Compound	Space group	System	Functional	Calculated energy gap [eV]	experimental value
rock-salt SrO	Fm-3m	on the r2SCAN structure	evGW0	5.9	band gap = 5.8 eV